- Co5Hf6 in Immm, no. 71: r2SCAN average Bader charge of Hf 1.29 e, average Bader charge of Co -1.55 e
- BiLa3Te2 in Cmmm, no. 65: r2SCAN+rVV10 computed VBM–CBM gap 0.00 eV
- AtBr2Tl in R-3m, no. 166: r2SCAN+rVV10 shifted to the HSE06 gap computed absorption threshold measured from the band-gap energy 0.42 eV, direct absorption onset at α = 10 μm⁻¹ 3.10 eV, direct absorption coefficient at 589 nm 0.00 per μm, ideal solar cell efficiency η (thickness L = 0.5 μm, direct absorption) 8.8 %
- Bi2NSc4 in I4/mmm, no. 139: r2SCAN Fermi-level DOS including spin-orbit effects 0.62 per eV per atom
- CuPdSi2Y in I-4m2, no. 119: r2SCAN ε″ (interband, 3 eV) 11, ε″ (interband, 5 eV) 7.7
- AuEuP in P63/mmc, no. 194: r2SCAN n(Eu 5d) per atom summed over filled states 1.6, n(Eu 4f) per atom summed over filled states 6.9, centre of gravity of the occupied Eu 4f states with respect to the Fermi energy -0.33 eV, n(Au 5d) per atom summed over filled states 9.5, centre of gravity of the occupied Au 5d states with respect to the Fermi energy -5.66 eV, n(P 3p) per atom summed over filled states 3.9
- CaLaO6Pu in P-31c, no. 163: r2SCAN+U n(Pu 5f) per atom summed over filled states 4.7, band center ε_5f − E_VBM of occupied Pu states -1.82 eV, n(O 2p) per atom summed over filled states 4.6, band center ε_2p − E_VBM of occupied O states -1.87 eV
- Y6PdAg5 in Cmmm: r2SCAN (remark: metallic, and in good metals electrons carry most of the heat) Pugh's ratio B/G 2.55, longitudinal sound velocity vL 4.07 km s⁻¹, vt 2.06 km s⁻¹, average elastic wave velocity vm 2.31 km s⁻¹, Debye temperature θD 241 K, lower limit of lattice thermal conductivity 0.56 W/m-K
- AgBaCuSe2 in Cmme, no. 67: HSE06 computed smallest valence-to-conduction band separation at the same k-point 2.26 eV, computed band gap including spin-orbit coupling 1.85 eV
- Cu4Ge3SiSr2 in P-4m2, no. 115: r2SCAN K0 82 GPa
- Cs2UCl2F4 in C2/m: HSE06 computed VBM–CBM gap 3.76 eV
- C17H13NOS2 in P-1: r2SCAN+rVV10 formation energy -0.03 eV per atom